Computed values

1. cubic lanthanum oxide in No. 206, interstitial argon: DD-RSH-CAM (remark: the guest may have taken a host atom's site) nearest-neighbor Ar-La distance (charge state +2) 2.72 angstrom, nearest-neighbor Ar-La distance (charge state +1) 2.72 angstrom
2. 4H-silicon carbide, interstitial gold, 4H polytype, charge +2, spin 1/2, about Cs symmetry, nucleus: C with 3 Si at 1.82 to 1.83 Å and 1 Au at 2.04 Å, 3.63 Å from the atom with the most spin: HSE isotropic HFCC for ¹³C 3.70 MHz, b(¹³C) (where A∥ = a + 2b) 9.13 MHz, Voronoi spin population of the atom 0.090 electrons, s-projected spin magnetization within the atom's PAW sphere 0.002 electrons, p-projected spin magnetization within the atom's PAW sphere 0.048 electrons
3. BaF2 (barium fluoride) in No. 225, fluorite phase, (111)[11-2] shear deformation with the remaining strain components free to relax: GGA-PBEsol (remark: past the first instability in r2SCAN) true shear stress at a shear strain of 28% 7.19 GPa, true shear stress at a shear strain of 31.5% 8.01 GPa, true shear stress at a shear strain of 35% 8.42 GPa
4. magnesium and tungsten co-doped ZrO2, antipolar orthorhombic phase (Pbca), at 6.25% and 6.25% of cation sites, respectively, zero stress, one Zr28Mg2W2O64 special quasirandom structure (SQS): r2SCAN+rVV10 (remark: not checked against measurements) smallest pseudocubic lattice constant 5.010 angstrom, second-longest pseudocubic lattice parameter 5.068 angstrom, maximum pseudocubic lattice parameter 5.236 angstrom
5. AlN(10-10) passivated by one NH2 on each outermost Al and one H on each outermost N, after replacing 4.3 NH2 per nm² by Br, reaction NH2(surface) + 1/2 Br2(g) → Br(surface) + 1/2 N2(g) + H2(g), lateral cell area of 0.93 nm²: r2SCAN+rVV10 (remark: not checked against measurements) mean energy of reaction for building up this coverage from zero -0.39 eV
6. the aqueous cleavage of the Si-H bond of Si(SiH3)(OH)2-H (a cluster model of silicon) by water (helped by H3PO4), 3 further explicit waters, etchant at 1 mol/L, associative path: ωB97M-V/C-PCM//B3LYP-D4 (remark: this method missed its lab check) ΔG‡(25 °C, largest rise from reactants or any earlier minimum) 92.3 kJ mol⁻¹, log10 k (Eyring, per bond, k in s⁻¹, 25 °C, 1 M etchant) -3.4
7. Au (gold) in No. 225, Ga_Au at the (111) CTB: r2SCAN (VASP) (remark: not checked against measurements) segregation energy at the site closest to the fault plane (negative = bound) -0.023 eV
8. the transition state of the gas-phase abstraction Zn(C2H5)2 + O → Zn(CH3CH)(C2H5) + OH, triplet path: ωB97X-D3(BJ) breaking C–H bond length 1.29 angstrom, Mayer bond order (MBO) of the C–H bond being broken 0.53, r_O–H (forming bond) 1.21 angstrom, Mayer bond index for the forming O-H bond 0.46
9. dissociation of adsorbed SiH2I2 into adsorbed SiH2I and I on Br-covered, Si-terminated tetragonal WSi2(112) (6.4 Br nm⁻²), simulation cell of 1.24 nm² in the surface plane: harmonic transition-state theory on rev-vdW-DF2 (remark: this method missed its lab check on clean surfaces' barriers; the layer has a lower arrangement that the search missed; the surface itself rearranges; the layer rearranges into a higher form than its reference, and a lower one may exist) base-10 logarithm of the reaction probability per incident gas molecule at 300 °C, if not blocked by the layer -17.5
10. β-Si3N4(0001) with NH2 and NH coverages of 6.0 and 6.0 nm⁻², band of the wag of NH2 bonded to two Si (one mode per cell) at the reacting site before the step N-MoF5* + N2H4 → N-MoF4(NHNH2)* + HF (earlier: MoF6 binds at N-H and loses F as HF; one surface proton had also moved), lateral cell size 1.5 nm²: r2SCAN+rVV10 (remark: not checked against measurements) IR intensity per cell with the field normal to the surface 20 km/mol
11. Na at the coincidence-site interface formed by joining Cu(111) to Ru(0001), substitution at the most open Cu site, coverage one solute per 0.72 nm², 13:12 surface-cell coincidence, twist 16.1°, Ru strained -2.7%/-2.7%: r²SCAN (remark: not checked against measurements; an idealized interface, with no sites tried inside the Ru) segregation energy relative to a substitutional site in bulk Cu (negative = favorable segregation) -0.26 eV
12. the reaction Ti(CH3)Cp2* → Ti(CH3)(Cp)* + (Cp)* on Si/Ti-terminated C54-TiSi2(131) (axes a < b < c): optB88-vdW//rev-vdW-DF2 (remark: this method puts whole depositions too far uphill; an adsorbate's ring lies on the surface, and has nearly left its metal) reaction energy for separately adsorbed reactants and products -1.46 eV
13. octafluorocyclobutane adsorbed on fluorinated monoclinic ZrO2(-111), with 18.0 F per nm², coverage 0.75 per nm², intact: HSE06-D3//r2SCAN+rVV10 (remark: not checked against measurements; the surface is metastable, as it has a lower form) E_ad (negative values indicate attraction to the surface) -0.36 eV
14. a-In–Ga–Zn–O with cation ratio In:Ga:Zn = 5:1:3, hydroxyl's H at interstitial H (charge +1): LAK on r2SCAN geometries (remark: such values missed their lab check, which had only other elements; a learned potential made the glass; some sites aren't minima in HSE06; some sites include a lasting rearrangement of the glass) absolute ²H quadrupole coupling constant C_Q, averaged over 25 sites 0.218 MHz, ²H C_Q magnitude (min. of 25 sites) 0.106 MHz, upper end of the range of ²H C_Q magnitudes at 25 sites 0.302 MHz, site-to-site variation in the absolute ²H quadrupole coupling constant C_Q (1σ, 25 sites) 0.049 MHz, absolute ²H quadrupole coupling constant C_Q, averaged over the 8 sites where the attached O is coordinated by 2 In and 1 Zn 0.240 MHz, ²H quadrupole coupling constant magnitude C_Q averaged over the 7 sites where the parent O is coordinated by 3 In 0.202 MHz
15. bare (111)-oriented copper surface, C atom (bonded to 3 H and C; one of 2 alike) of intact adsorbed 3-hexyne, adsorption density 0.67 nm⁻²: PBEsol ΔSCF on r2SCAN+rVV10 geometries (remark: not checked against measurements) core-level C 1s binding-energy shift (relative to C bonded to 3 H and C in gaseous hexyne, after adding the adsorbate-free surface's work function) -1.21 eV
16. bare rutile SnO2(110), band of the antisymmetric Sn-O stretch of O bonded to Mo and three Sn (mixed with the Sn-O stretch of O bonded to Mo and Sn; the lower in wavenumber of 2 such; one mode per cell) at the reacting site after the step MoO2Cl2 → MoO2Cl* + Cl*, 1.3 nm² cell: r2SCAN+rVV10 (remark: such values missed their lab check in r2SCAN+rVV10; the product may have lower forms) harmonic frequency 530 cm-1